Calculated properties

r2SCAN ΔSCF on r2SCAN+rVV10 geometries run on hydroxylated MgO(111) surface with 13.1 bridging OH groups per nm², C atom (in C5H7O2, which has no bond to the surface; bonded to 3 H and C; one of 2 alike) of reacted acetylacetone (enol) (split into C5H7O2 (with no bond to the surface) and H (on O)), surface coverage 1.09 nm⁻² (remark: not checked against measurements; other products may be lower) finished: ΔBE(C 1s) relative to the C bonded to 3 H and C in gaseous acacH, average of 2 such atoms = -2.40 eV, initial-state part of the C 1s shift (relative to C bonded to 3 H and C in gaseous Hacac, a mean over 2 such atoms) = -1.54 eV, final-state (screening) part of the C 1s shift (relative to C bonded to 3 H and C in gaseous Hacac, a mean over 2 such atoms) = -0.86 eV
PBEsol ΔSCF on r2SCAN+rVV10 geometries run on bare Ir(111) surface, C atom (in C2H5Ga; bonded to 2 H, C and Ga) of reacted GaEt3 (split into C2H5Ga (on Ir) and 2 × C2H5 (on Ir)), surface coverage 0.98 nm⁻² (remark: not checked against measurements; other products may be lower) finished: core-level C 1s binding-energy shift (relative to C bonded to 2 H, C and Ga in gaseous GaEt3, after adding the adsorbate-free surface's work function) = -0.18 eV